- V$_2$Mo$_3$ (space group R$\bar{3}$m): r²SCAN+D3(BJ)-ATM density of states within about 0.2 eV of the Fermi level 0.580 states/eV per atom
- LaRuGe (space group P4/nmm): vdW-DF3-opt1 density of states within about 0.2 eV of the Fermi level 0.763 states/eV per atom
- ZnGa2 (space group Fm-3m): mBEEF (remark: doubtful) density of states within about 0.2 eV of the Fermi level 0.326 states/eV per atom, mean Fermi velocity 13.62 10⁵ m/s
- MoRh (space group P4/mmm): PBEsol density of states within about 0.2 eV of the Fermi level 0.513 states/eV per atom, mean Fermi velocity 7.322 10⁵ m/s, shear modulus (Hill average) 159.9 GPa, Young's modulus (Hill average) 406.8 GPa, elastic constant C11 586.0 GPa, elastic constant C12 100.9 GPa
- Re3Ru5 (space group P-6m2): r2SCAN density of states within about 0.2 eV of the Fermi level 0.692 states/eV per atom
- AgAl$_4$ (space group R$\bar{3}$m): LDA density of states within about 0.2 eV of the Fermi level 0.313 states/eV per atom
- TiSnS$_3$Te (space group P3m1): HSE06+D3(BJ) density of states within about 0.2 eV of the Fermi level 0.377 states/eV per atom
- MgTaZn (space group P4/nmm): HISS+SOC density of states within about 0.2 eV of the Fermi level 0.324 states/eV per atom
- Ni$_6$SnSb (space group P$\bar{6}$m2): HSE06 density of states within about 0.2 eV of the Fermi level 0.378 states/eV per atom
- ordered GaP$_{0.5}$Sb$_{0.5}$ (space group R3m), +1.2% uniaxial strain along [0001]: r2SCAN density of states within about 0.2 eV of the Fermi level 0.020 states/eV per atom, energy relative to the unstrained cell 1.427 meV/atom, uniaxial stress, positive in tension 1.560 GPa
- YRh$_2$Sn (space group I4/mmm): PBEsol+SOC density of states within about 0.2 eV of the Fermi level 0.428 states/eV per atom
- LaPd2Au (space group R-3m): r2SCAN density of states within about 0.2 eV of the Fermi level 0.392 states/eV per atom, mean Fermi velocity 6.681 10⁵ m/s, Drude plasma energy (mean over directions) 4.915 eV, Drude plasma energy (in the basal plane) 5.505 eV, Drude plasma energy (along c) 3.445 eV, resistivity times mean free path, ρλ (mean over directions) 14.90 10⁻¹⁶ Ω m²
- W$_2$V$_2$CN$_3$ (space group Cmmm), on the lattice of Ti2V2CN3: HISS density of states within about 0.2 eV of the Fermi level 0.442 states/eV per atom
- LaPt$_2$Al$_2$ (space group P4/mmm), on the lattice of LaPt2Zn2: PBEsol density of states within about 0.2 eV of the Fermi level 0.608 states/eV per atom, Drude plasma energy (mean over directions) 5.871 eV, Drude plasma energy (in the basal plane) 6.640 eV, Drude plasma energy (along c) 3.901 eV, resistivity times mean free path, ρλ (mean over directions) 9.416 10⁻¹⁶ Ω m², resistivity times mean free path, ρλ (in the basal plane) 7.589 10⁻¹⁶ Ω m²
- NbHf2SiC4 (space group P3m1): PBEsol density of states within about 0.2 eV of the Fermi level 0.409 states/eV per atom, shear modulus (Hill average) 56.57 GPa, Young's modulus (Hill average) 153.1 GPa, elastic constant C11 261.8 GPa, elastic constant C12 118.5 GPa, elastic constant C13 125.1 GPa
- Zr2Co (space group I4/mcm): BLYP density of states within about 0.2 eV of the Fermi level 1.194 states/eV per atom
- SrPt2Hg3 (space group P6/mmm): MS-B86bl density of states within about 0.2 eV of the Fermi level 0.392 states/eV per atom
- La$_2$PdCuGe$_2$ (space group P$\bar{6}$m2), +2.4% uniaxial strain along [1-100]: HSE06 density of states within about 0.2 eV of the Fermi level 0.374 states/eV per atom, energy relative to the unstrained cell 4.188 meV/atom, uniaxial stress, positive in tension 2.563 GPa
- CaLa$_2$AuAl$_3$Ge$_2$ (space group Amm2): r2SCAN density of states within about 0.2 eV of the Fermi level 0.419 states/eV per atom
- Cu$_3$Al (space group Pmm2): LDA density of states within about 0.2 eV of the Fermi level 0.276 states/eV per atom, mean Fermi velocity 9.319 10⁵ m/s
- Ru3CuSi2 (space group P4/mmm): r2SCAN density of states within about 0.2 eV of the Fermi level 0.734 states/eV per atom, Drude plasma energy (mean over directions) 5.958 eV, Drude plasma energy (in the basal plane) 6.767 eV, Drude plasma energy (along c) 3.861 eV, resistivity times mean free path, ρλ (mean over directions) 7.827 10⁻¹⁶ Ω m², resistivity times mean free path, ρλ (in the basal plane) 6.223 10⁻¹⁶ Ω m²
- Hf$_2$Ge (space group I4/mcm), +4.5% uniaxial strain along [100], other dimensions held: r²SCAN+SOC (remark: doubtful) density of states within about 0.2 eV of the Fermi level 0.312 states/eV per atom
- HfNb3 (space group Fm-3m): HSE06 density of states within about 0.2 eV of the Fermi level 1.277 states/eV per atom, mean Fermi velocity 5.523 10⁵ m/s
- SrAg$_2$GaGe (space group I4mm): LDA+U density of states within about 0.2 eV of the Fermi level 0.395 states/eV per atom